Computed values

Formula & Symmetry & System & Theory & Mean NN distance [angstrom] & Shortest Zn nearest-neighbour distance [angstrom] & Largest Zn–ligand distance in the first coordination shell [angstrom] \\
\hline
AuCu3Zn4 & P4/mmm & sheared by +1.5% between the [100] and [001] axes & r2SCAN & 2.575 & 2.540 & 3.344 \\